DFT results

1. Fe3 In2 O6 [No. 2]: r2SCAN+U magnetic moment 0.00 μB per atom
2. La1 S5 Si1 Y1 [No. 19]: r2SCAN+rVV10 ρ 3.60 g/cm3, E_compound − E_competing phases 73 meV/atom, cohesive energy Ec 5.40 eV per atom
3. Si1 V4 [No. 198]: DFT-r2SCAN ΔEf -0.25 eV per atom
4. N7 Si1 V6 [No. 166]: DFT-r2SCAN ρ 6.09 g/cm3, E_compound − E_competing phases 155 meV/atom, cohesive energy Ec 5.90 eV per atom, density of states at the Fermi energy 0.26 per eV per atom